compound, space group, case, method, calculated band gap [eV]
C₂H₈N₆NiS₂, "P2₁/c, monoclinic", at 1 GPa, DD-r2SCANH, 4.81